{"formula": "1T-HfS2", "sg": "No. 164", "case": "niobium dopant on a hafnium site (Nb_Hf)", "xc": "r2SCAN+rVV10", "remark": "the spin is unsure", "number of singly occupied orbitals in the +1 charge state": 0.0, "number of singly occupied orbitals in the 0 charge state": 1, "number of singly occupied orbitals in the -1 charge state": 2, "μ_Nb in the PAW sphere at defect charge state q = 0 [μ_B]": 0.61, "μ_Nb in the PAW sphere at defect charge state q = -1 [μ_B]": 1.06}
{"formula": "4H-SiC", "sg": "P63mc", "case": "Al on C's site, on the 2b site with 4 Si neighbours at a mean 1.88 Å", "xc": "r²SCAN", "remark": "the spin is unsure", "number of singly occupied orbitals in the +4 charge state": 1}
{"formula": "InAl7N8", "sg": "No. 8", "case": "lead dopant on an indium site (Pb_In), atomically ordered alloy", "xc": "r²SCAN", "number of singly occupied orbitals in the +1 charge state": 0.0, "number of singly occupied orbitals in the 0 charge state": 1, "number of singly occupied orbitals in the -1 charge state": 0.0, "μ_Pb in the PAW sphere at defect charge state q = 0 [μ_B]": 0.14}
{"formula": "monoclinic HfO2", "sg": "No. 14", "case": "nickel dopant on a hafnium site (Ni_Hf)", "xc": "r²SCAN", "number of singly occupied orbitals in the +2 charge state": 0.0, "number of singly occupied orbitals in the 0 charge state": 0.0, "number of singly occupied orbitals in the -1 charge state": 1, "number of singly occupied orbitals in the -2 charge state": 2, "number of singly occupied orbitals in the -3 charge state": 1, "number of singly occupied orbitals in the -4 charge state": 0.0}
{"formula": "tetragonal perovskite PbTiO3", "case": "arsenic dopant on a lead site (As_Pb)", "xc": "r²SCAN", "number of singly occupied orbitals in the +1 charge state": 0.0, "number of singly occupied orbitals in the 0 charge state": 1}
{"formula": "HfZrO4", "sg": "No. 2", "case": "copper dopant on a hafnium site (Cu_Hf), atomically ordered alloy", "xc": "r²SCAN", "remark": "the spin is unsure", "number of singly occupied orbitals in the +3 charge state": 0.0, "number of singly occupied orbitals in the +1 charge state": 0.0, "number of singly occupied orbitals in the -2 charge state": 1, "number of singly occupied orbitals in the -3 charge state": 0.0, "μ_Cu in the PAW sphere at defect charge state q = -2 [μ_B]": 0.65}
{"formula": "diamond cubic Si", "sg": "Fd-3m", "case": "Ir on Si's site", "xc": "r²SCAN", "remark": "the spin is unsure", "number of singly occupied orbitals in the +1 charge state": 0.0, "number of singly occupied orbitals in the 0 charge state": 1, "number of singly occupied orbitals in the -1 charge state": 0.0, "μ_Ir in the PAW sphere at defect charge state q = 0 [μ_B]": 0.22}
{"formula": "rutile GeO2", "case": "tungsten at an interstitial site (W_i)", "xc": "r²SCAN", "remark": "the spin is unsure; a lower state may be missing", "number of singly occupied orbitals in the +4 charge state": 0.0, "number of singly occupied orbitals in the +3 charge state": 1, "number of singly occupied orbitals in the +2 charge state": 2}
{"formula": "zinc-blende GaSb", "sg": "No. 216", "case": "sulfur dopant on an antimony site (S_Sb)", "xc": "r2SCAN+rVV10", "number of singly occupied orbitals in the +1 charge state": 0.0, "number of singly occupied orbitals in the 0 charge state": 1, "μ_S in the PAW sphere at defect charge state q = 0 [μ_B]": 0.09}
{"formula": "tetragonal rutile SnO2", "case": "barium dopant on a tin site (Ba_Sn)", "xc": "r²SCAN", "remark": "the spin is unsure", "number of singly occupied orbitals in the +2 charge state": 2, "number of singly occupied orbitals in the 0 charge state": 0.0, "number of singly occupied orbitals in the -1 charge state": 1, "number of singly occupied orbitals in the -2 charge state": 0.0, "μ_Ba in the PAW sphere at defect charge state q = +2 [μ_B]": 0.08, "μ_Ba in the PAW sphere at defect charge state q = -1 [μ_B]": 0.10}
{"formula": "B-Ta2O5", "case": "vanadium dopant on a tantalum site", "xc": "r²SCAN", "number of singly occupied orbitals in the 0 charge state": 0.0, "number of singly occupied orbitals in the -1 charge state": 1, "number of singly occupied orbitals in the -2 charge state": 2, "number of singly occupied orbitals in the -3 charge state": 3, "μ_V in the PAW sphere at defect charge state q = -1 [μ_B]": 0.97, "μ_V in the PAW sphere at defect charge state q = -2 [μ_B]": 1.73}
{"formula": "alpha-GeTe", "sg": "No. 160", "case": "rhenium dopant on a germanium site (Re_Ge)", "xc": "r2SCAN+rVV10", "remark": "the spin is unsure", "number of singly occupied orbitals in the +2 charge state": 3, "number of singly occupied orbitals in the +1 charge state": 2, "number of singly occupied orbitals in the 0 charge state": 1, "number of singly occupied orbitals in the -1 charge state": 0.0, "μ_Re in the PAW sphere at defect charge state q = +2 [μ_B]": 2.04, "μ_Re in the PAW sphere at defect charge state q = +1 [μ_B]": 1.49}
{"formula": "quartz (SiO2)", "sg": "No. 154", "case": "lithium dopant on a silicon site (Li_Si)", "xc": "r²SCAN", "number of singly occupied orbitals in the +3 charge state": 0.0, "number of singly occupied orbitals in the +2 charge state": 1, "number of singly occupied orbitals in the +1 charge state": 0.0, "number of singly occupied orbitals in the 0 charge state": 1, "number of singly occupied orbitals in the -1 charge state": 0.0, "number of singly occupied orbitals in the -2 charge state": 1}
{"formula": "ZrO2", "sg": "Pca21", "case": "Si on O's site, on the 4a site with 3 Zr + 1 O neighbours at a mean 2.23 Å", "xc": "r²SCAN", "number of singly occupied orbitals in the +4 charge state": 0.0, "number of singly occupied orbitals in the +2 charge state": 0.0, "number of singly occupied orbitals in the +1 charge state": 1, "number of singly occupied orbitals in the 0 charge state": 0.0, "number of singly occupied orbitals in the -2 charge state": 0.0, "μ_Si in the PAW sphere at defect charge state q = +1 [μ_B]": 0.08}
{"formula": "zinc-blende AlAs", "case": "copper dopant on an aluminum site (Cu_Al)", "xc": "r²SCAN", "remark": "the spin is unsure", "number of singly occupied orbitals in the -1 charge state": 1, "number of singly occupied orbitals in the -2 charge state": 0.0}
{"formula": "α-Al2O3", "case": "potassium dopant on an aluminum site (K_Al)", "xc": "r²SCAN", "number of singly occupied orbitals in the -1 charge state": 1, "number of singly occupied orbitals in the -2 charge state": 0.0}
{"formula": "tetragonal BaTiO3", "sg": "No. 99", "case": "sodium dopant on a titanium site (Na_Ti)", "xc": "r²SCAN", "remark": "the perfect host is probably unstable at 0 K", "number of singly occupied orbitals in the -2 charge state": 1, "number of singly occupied orbitals in the -3 charge state": 0.0}
{"formula": "Cu2O", "sg": "Pn-3m", "case": "Si on O's site", "xc": "r²SCAN", "number of singly occupied orbitals in the +2 charge state": 0.0, "number of singly occupied orbitals in the +1 charge state": 1, "number of singly occupied orbitals in the 0 charge state": 0.0, "number of singly occupied orbitals in the -1 charge state": 1, "number of singly occupied orbitals in the -2 charge state": 0.0, "μ_Si in the PAW sphere at defect charge state q = +1 [μ_B]": 0.07}
{"formula": "sinoite (Si2ON2)", "case": "titanium at an interstitial site (Ti_i)", "xc": "r²SCAN", "remark": "the spin is unsure; a lower state may be missing; the guest may have taken a host atom's site", "number of singly occupied orbitals in the -2 charge state": 0.0}
{"formula": "YAl3N4", "sg": "No. 8", "case": "arsenic dopant on an yttrium site (As_Y), atomically ordered alloy", "xc": "r²SCAN", "number of singly occupied orbitals in the +2 charge state": 0.0, "number of singly occupied orbitals in the +1 charge state": 1, "number of singly occupied orbitals in the 0 charge state": 0.0}
{"formula": "ScAl7N8", "sg": "No. 8", "case": "tin dopant on an aluminum site (Sn_Al), ordered-alloy cell, site 2a, N coordination number 4, mean interatomic distance to these N atoms 1.91 Å", "xc": "r²SCAN", "number of singly occupied orbitals in the +1 charge state": 0.0, "number of singly occupied orbitals in the 0 charge state": 1, "number of singly occupied orbitals in the -1 charge state": 0.0, "number of singly occupied orbitals in the -2 charge state": 1, "μ_Sn in the PAW sphere at defect charge state q = 0 [μ_B]": 0.17, "μ_Sn in the PAW sphere at defect charge state q = -2 [μ_B]": 0.15}
{"formula": "monoclinic As2Se3", "sg": "No. 14", "case": "hydrogen dopant on a selenium site (H_Se), 4e position, CN = 2 (As), average neighbour distance 2.41 Å", "xc": "r2SCAN+rVV10", "number of singly occupied orbitals in the +1 charge state": 0.0, "number of singly occupied orbitals in the 0 charge state": 1, "number of singly occupied orbitals in the -1 charge state": 0.0, "μ_H in the PAW sphere at defect charge state q = 0 [μ_B]": 0.00}
{"formula": "ZnInGaO4", "sg": "No. 160", "case": "tantalum at an interstitial site (Ta_i)", "xc": "r²SCAN", "remark": "the spin is unsure; a lower state may be missing", "number of singly occupied orbitals in the +4 charge state": 1, "number of singly occupied orbitals in the +3 charge state": 0.0}
{"formula": "2H-MoSe2", "case": "aluminum dopant on a molybdenum site (Al_Mo)", "xc": "r2SCAN+rVV10", "remark": "the spin is unsure", "number of singly occupied orbitals in the 0 charge state": 1, "number of singly occupied orbitals in the -1 charge state": 2, "number of singly occupied orbitals in the -2 charge state": 1, "number of singly occupied orbitals in the -3 charge state": 0.0, "μ_Al in the PAW sphere at defect charge state q = 0 [μ_B]": 0.00, "μ_Al in the PAW sphere at defect charge state q = -1 [μ_B]": 0.00}